TiVSi4 (space group F222)
functional: AM05
remark: doubtful: it includes the strain energy of another functional's geometry
E_f: -0.67 eV atom⁻¹

TiSiN2O (space group Cc)
functional: r²SCAN
remark: doubtful: it includes the strain energy of another functional's geometry
E_f: -1.89 eV atom⁻¹

ZrScBC2 (space group Cmcm)
functional: r²SCAN
E_f: -0.79 eV atom⁻¹

NaBi (space group P4/mmm)
functional: r²SCAN
E_f: -0.38 eV atom⁻¹
experiment: formation enthalpy = -15.6 kcal/mol (298 K)